DFT results

## Cu2MgSiTe4 (I-42m)
r2SCAN+rVV10 results
modulus of rigidity (G): 22 GPa
modulus of elasticity in tension: 59 GPa

## CdGeP2 chalcopyrite
HSE06+D3 results
total magnetic moment per atom: 0.0 Bohr magnetons per atom

## Sc3AlN2 (P63/mmc)
DFT (PBEsol) results
ρ_calc: 3.69 g cm⁻³
formation energy with respect to competing phases: 34 meV atom⁻¹
density of states at the Fermi energy: 0.37 per eV per atom

## copper mercury aluminum sulfide CuHg2AlS4 (I-4), temperature: 300
DFT (PBEsol) results
κ_L along the c axis at room temperature from the phonon BTE with PBEsol: 1.17 W m⁻¹ K⁻¹

## NaAsS2 (P21/c), (010) surface
r2SCAN+rVV10 results
valence band maximum below the vacuum level: 5.5 eV

## kotulskite (PdTe), wavelength: 633, thickness: 10
PBEsol, from the optical spectrum results
plasma frequency of the Drude term: 5.93 eV

## Sc5Sn3 intermetallic (P63/mcm)
r2SCAN meta-GGA results
intermediate-to-maximum principal plasma frequency ratio: 1
flat-surface solar absorptance: 49 %
luminous transmittance in daylight (10 nm film): 28 %
localized surface plasmon resonance quality factor −ε_1/ε_2 at 633 nm: 0.03
power reflection coefficient at 633 nm: 55 %
polarised reflectance contrast ΔR at 633 nm: 6 points

## Cu2GeTe2S (Imm2)
r2SCAN meta-GGA results
formation energy from the elements: -0.2 eV/atom